Calculated properties

Within rev-vdW-DF2, the band of the bend of CH bonded to two C and Ru (the lower in wavenumber of 2 such; one mode per cell) at the reacting site after the step O-H* + Ru(EtCp)(dmpd) → O-Ru(dmpd)* + EtCpH (dmpd = 2,4-dimethylpentadienyl) on α-cristobalite SiO₂(101) surface with 4.9 single silanol groups per nm² (simulation cell of 1.6 nm²) (remark: not checked against measurements; the product may have lower forms) is found to have an infrared intensity (per cell, field normal to the surface) of 0.4 km/mol. Within GGA-PBEsol, the band of the Si-P stretch of PH2 bonded to Si (mixed with the motion of the slab's own bonds; one mode per cell) at the reacting site after the step PH3(g) → PH2* + H* (at the two atoms of one dimer (bare Si and bare Si)) on clean 2×1-reconstructed Si₀.₂₅Ge₀.₇₅(001) surface (simulation cell of 2.5 nm²) (remark: not checked against measurements; the product may have lower forms) is found to have an infrared intensity (per cell, field normal to the surface) of 2.7 km/mol. The band of the antisymmetric Hf-N stretch of N bonded to two C and Hf (mixed with the rock of CH3 bonded to N; symmetric N-C stretch of CH3 bonded to N; 2 modes per cell) at the reacting site after the step O-H* + Hf(NMe2)4 → O-Hf(NMe2)3* + HNMe2 on β-Si3N4(0001) with 6.0 OH and 6.0 NH per nm² (1.5 nm² cell) was studied in GGA-PBEsol (remark: not checked against measurements; the product may have lower forms), where its infrared intensity (per cell, field normal to the surface) equals 0.3 km/mol. The band of the O-H stretch of hydrogen-bonded OH bonded to Hf and Si (one mode per cell) at the reacting site after the step O-H* + HfCl4 → O-HfCl3* + HCl on 4H-SiC(0001), with one OH on each top Si atom (1.0 nm² cell) was studied in GGA-PBEsol (remark: not checked against measurements; an idealized termination; the product may have lower forms; rough, from few k-points), where its infrared intensity (per cell, summed over both in-plane directions) equals 1300 km/mol. The band of the bend of CH bonded to two C and Ru (the 6th highest in wavenumber of 7 such; 3 modes per cell) at the reacting site after the step RuCp2 → Ru(C5H5)* + C5H5* on bare ruthenium (0001) substrate (simulation cell of 1.0 nm²) was studied in r2SCAN+rVV10 (remark: not checked against measurements; the product may have lower forms), where its infrared intensity (per cell, field normal to the surface) equals 0.1 km/mol. The band of the O-H stretch of hydrogen-bonded OH bonded to three Mg (3 modes per cell) at the reacting site after the step O-H* + HfCl4 → O-HfCl3* + HCl on hydroxylated MgO(111), with 13.1 bridging OH per nm² (0.9 nm² cell) was studied in GGA-PBEsol (remark: not checked against measurements; the product may have lower forms; rough, from few k-points), where its infrared intensity (per cell, summed over both in-plane directions) equals 840 km/mol. The band of the Ge-H stretch of GeH bonded to Ge and two Si (one mode per cell) at the reacting site after the step Ge2H6(g) → Ge2H5* + H* (at the two atoms of one dimer (bare Ge and bare Ge)) on Si(001)-(2×1):H surface (termination intact outside the sites involved) (simulation cell of 2.4 nm²) was studied in rev-vdW-DF2 (remark: not checked against measurements; the product may have lower forms), where its infrared intensity (per cell, field normal to the surface) equals 17 km/mol. The band of the N-H stretch of hydrogen-bonded NH2 bonded to Al (one mode per cell) at the reacting site after the step N-H* + HfCl4 → N-HfCl3* + HCl on AlN(101̄0) passivated with one NH₂ group on every outermost Al and one H atom on every outermost N (simulation cell of 0.9 nm²) was studied in GGA-PBEsol (remark: not checked against measurements; the product may have lower forms), where its infrared intensity (per cell, field normal to the surface) equals 0.7 km/mol. The band of the Si-O stretch of O bonded to two Al and Si (one mode per cell) at the reacting site after the step O-H* + Si(nPr)Cl3 → O-Si(nPr)Cl2* + HCl on hydroxylated α-Al₂O₃(0001) slab bearing 15.3 bridging OH per square nanometer of surface (simulation cell of 1.4 nm²) was studied in rev-vdW-DF2 (remark: not checked against measurements; the product may have lower forms), where its infrared intensity (per cell, field normal to the surface) equals 140 km/mol. Within GGA-PBEsol, the band of the scissor of NH2 bonded to Ga (4 modes per cell) at the reacting site before the step N-H* + HfCl4 → N-HfCl3* + HCl on GaN(10-10), with one NH2 on each top Ga and one H on each top N (1.0 nm² cell) (remark: not checked against measurements; rough, from few k-points) is found to have an infrared intensity (per cell, summed over both in-plane directions) of 5.4 km/mol. The band of the symmetric Si-Cl stretch of Cl bonded to Si (mixed with the Si-Si stretch of Si bonded to three Cl and Si; the highest in wavenumber of 3 such; one mode per cell) at the reacting site before the step O-Si(SiCl3)Cl2* + H2O → O-Si(SiCl3)Cl(OH)* + HCl (earlier: Si2Cl6 binds at O-H and loses Cl as HCl; SiCl3 = trichlorosilyl) on a-InGaZnO₄ terminated by OH at an areal density of 6.9 nm⁻² (simulation cell of 1.2 nm²) was studied in GGA-PBEsol (remark: not checked against measurements; one small patch, and a learned potential made the glass), where its infrared intensity (per cell, field normal to the surface) equals 1.5 km/mol. The band of the skeletal bend at CH bonded to two C and Ru (mixed with the antisymmetric Ru-C stretch of CH bonded to two C and Ru; the lower in wavenumber of 2 such; 2 modes per cell) at the reacting site after the step RuCp2 → Ru(C5H5)* + C5H5* on bare rhodium (111) substrate (simulation cell of 1.0 nm²) was studied in rev-vdW-DF2 (remark: not checked against measurements; the product may have lower forms), where its infrared intensity (per cell, field normal to the surface) equals 0.0 km/mol.